DFT results

- zinc-blende BP (F$\bar{4}$3m), Al substitutional on B ($\mathrm{Al_{B}}$), charge-neutral: HSE06 distance between Al and its 4 nearest P neighbours 2.20 Å, Al–P bond-stretching stiffness for each of the 4 P atoms closest to Al 14.8 eV/Å²